Formula	Space group	Case	Theory	Result	experiment
VTiTe₂	P6₃/mmc, no. 194	(10-12) slab	r²SCAN+rVV10	surface energy 0.91 J/m²	-
CsFe2P4	Fddd	-	r²SCAN	B0 56 GPa	-
Co₃Si	P6₃/mmc, no. 194	(0001) slab	r²SCAN	surface energy 1.72 J/m²	-
Y₃Sc₂Al₃O₁₂ garnet	-	-	HSE06	calculated direct band gap 6.11 eV	band gap 6.0 eV (garnet, 298 K)